Computed values

| crystal | symmetry | expt. | theory | theoretical energy gap [eV] |
|---|---|---|---|---|
| Rb<sub>2</sub>SrYbAs<sub>2</sub> | P-4m2 | - | HSE06 | 1.32 |
| RbMn<sub>3</sub>(CO<sub>3</sub>)<sub>4</sub> | R32 | - | r2SCAN+U | 0.00 |
| C12H10Br4 | P-1 | - | HSE06 | 4.48 |
| ScZr<sub>9</sub>In<sub>2</sub> | P4/mmm | - | r²SCAN | 0.00 |
| Rb<sub>2</sub>Pb<sub>2</sub>Se<sub>2</sub>S | C2/m | - | HSE06 | 1.50 |
| Li<sub>4</sub>CoF<sub>6</sub> | Cmcm | - | HSE06 | 5.31 |
| YZnSi | I41md | - | r²SCAN | 0.00 |
| NaCuPuS<sub>3</sub> | Cmcm | - | HSE06 | 1.18 |
| AgZn<sub>3</sub>(CO<sub>3</sub>)<sub>4</sub> | C2 | - | HSE06 | 1.28 |
| Sr<sub>2</sub>Pt<sub>4</sub>P<sub>3</sub> | I-4m2 | - | r²SCAN | 0.00 |
| Ga<sub>3</sub>Se<sub>4</sub> | P-43m | - | r2SCAN+rVV10 | 0.00 |
| TiMo3 | P21/m | - | r²SCAN | 0.00 |
| AlIrBr<sub>6</sub> | C2 | - | HSE06 | 3.21 |
| Zn<sub>2</sub>TeSe | P3m1 | ZnSe0.5Te0.5 (alloy, F-43m): band gap 2.12 eV | HSE06 | 1.50 |
| RuRh<sub>2</sub>Pt | C2/m | - | HSE06 | 0.00 |
| NiPtF<sub>6</sub> | P-31c | - | HSE06 | 4.24 |
| Ni<sub>3</sub>PtGa<sub>3</sub>Al | R3 | - | r²SCAN | 0.00 |
| Ce3Al4Si6 | P-3m1 | - | HSE06 | 0.00 |
| Na<sub>2</sub>PbTeO<sub>6</sub> | Pnn2 | - | HSE06 | 2.63 |
| Fr<sub>2</sub>K<sub>3</sub>H<sub>5</sub> | C2/m | - | HSE06 | 3.62 |
| Sc5Co | C2/m | - | r²SCAN | 0.00 |
| Sr<sub>2</sub>ZrO<sub>2</sub>S<sub>2</sub> | I4/mmm | - | HSE06 | 3.50 |
| Ag<sub>5</sub>Au<sub>3</sub>S<sub>4</sub> | P1 | - | HSE06 | 1.87 |
| Mg<sub>3</sub>RhPd<sub>2</sub>Ga<sub>3</sub> | P-62m | - | r²SCAN | 0.00 |